{"compound": "Cu6NiSc2", "space_group": "C2/m", "method": "r2SCAN meta-GGA", "interband ε2 at 0.5 eV": 72, "interband ε2 at 0.75 eV": 39, "interband ε2 at 1 eV": 30, "interband ε2 at 1.25 eV": 25, "interband ε2 at 1.5 eV": 23, "interband ε2 at 2 eV": 19}
{"compound": "CaPt2Si2", "space_group": "P4/nmm", "method": "r2SCAN meta-GGA", "interband ε2 at 0.5 eV": 47, "interband ε2 at 0.75 eV": 61, "interband ε2 at 1 eV": 42, "interband ε2 at 1.25 eV": 33, "interband ε2 at 1.5 eV": 21, "interband ε2 at 2 eV": 11}
{"compound": "Au2Y3Zn4", "space_group": "C2/m", "method": "r2SCAN meta-GGA", "interband ε2 at 3 eV": 5.5, "interband ε2 at 5 eV": 7.9}
{"compound": "AlC2SSc4", "space_group": "P-6m2", "method": "r2SCAN meta-GGA", "interband ε2 at 3 eV": 8.8, "interband ε2 at 5 eV": 7.3}
{"compound": "SrNiSi2", "space_group": "R-3m", "method": "r2SCAN meta-GGA", "interband ε2 at 3 eV": 9.4, "interband ε2 at 5 eV": 9.1}
{"compound": "Cu7In3Y2", "space_group": "P2/m", "method": "r2SCAN meta-GGA", "interband ε2 at 0.5 eV": 95, "interband ε2 at 0.75 eV": 57, "interband ε2 at 1 eV": 25, "interband ε2 at 1.25 eV": 18, "interband ε2 at 1.5 eV": 12, "interband ε2 at 2 eV": 8.8}
{"compound": "AuMg6Pd5", "space_group": "Cmmm", "method": "r2SCAN meta-GGA", "interband ε2 at 0.5 eV": 64, "interband ε2 at 0.75 eV": 18, "interband ε2 at 1 eV": 8.2, "interband ε2 at 1.25 eV": 5.1, "interband ε2 at 1.5 eV": 4.0, "interband ε2 at 2 eV": 5.7}
{"compound": "RhS2Te", "space_group": "R-3m", "method": "r2SCAN meta-GGA", "interband ε2 at 3 eV": 12, "interband ε2 at 5 eV": 7.9}